{"formula": "Pt6TaV", "sg": "P4/mmm", "case": "neutral vanadium-on-Ta antisite, 32-atom cell, from the pure elements", "xc": "r2SCAN+rVV10", "E_form [eV]": 0.55}
{"formula": "double perovskite F6InNaRb2", "case": "neutral Li at an interstitial site, 30-atom cell, from the pure elements", "xc": "PBEsol", "E_form [eV]": 0.34}
{"formula": "Ti4MoAl3", "sg": "P4/mmm", "case": "neutral Ti vacancy, 32-atom cell, from the pure elements", "xc": "r2SCAN+D3(BJ)-ATM", "E_form [eV]": 1.98}
{"formula": "Hf2Zr2S5Te3", "sg": "P1", "case": "neutral Te vacancy (site 3 of 3), 24-atom cell, from the pure elements", "xc": "LDA", "remark": "doubtful: it includes the strain energy of another functional's geometry", "E_form [eV]": 3.03}
{"formula": "BiSbSrZn", "sg": "C2/m", "case": "neutral Zn monovacancy, 32-atom cell, from the pure elements", "xc": "r²SCAN", "E_form [eV]": 0.27}
{"formula": "AsBaHMg", "sg": "P4/nmm", "case": "neutral H self-interstitial, 32-atom cell, from the pure elements", "xc": "PBEsol", "E_form [eV]": 1.13}
{"formula": "Bi4Ca2Sn", "sg": "I4/mmm", "case": "neutral Ca monovacancy, 28-atom cell, from the pure elements", "xc": "HSE06", "remark": "doubtful: it includes the strain energy of another functional's geometry", "E_form [eV]": 2.29}
{"formula": "Al2Ga4P3Sb3", "sg": "P3m1", "case": "neutral Al monovacancy (next to 3 P and 1 Sb), 36-atom cell, from the pure elements", "xc": "r2SCAN+D3(BJ)", "remark": "doubtful: it includes the strain energy of another functional's geometry", "E_form [eV]": 3.52}
{"formula": "CuNi2Ti", "sg": "P4/mmm", "case": "neutral Ti-on-Ni antisite, 32-atom cell, from the pure elements", "xc": "AM05", "remark": "doubtful: it includes the strain energy of another functional's geometry", "E_form [eV]": 1.27}
{"formula": "Hf3Rh2CuGaAl2", "sg": "Cm", "case": "neutral Rh vacancy, 27-atom cell, from the pure elements", "xc": "PET-OMat-S (machine-learned potential)", "E_form [eV]": 2.70}
{"formula": "trigonal potassium hexahydridosilicate", "case": "neutral H monovacancy, 54-atom cell, from the pure elements", "xc": "PET-OMat-S (machine-learned potential)", "E_form [eV]": 0.91}
{"formula": "MgS3Te3Zn5", "sg": "P3m1", "case": "neutral Zn-on-Te antisite (site 3 of 3), 36-atom cell, from the pure elements", "xc": "PET-OMat-S (machine-learned potential)", "E_form [eV]": 2.88}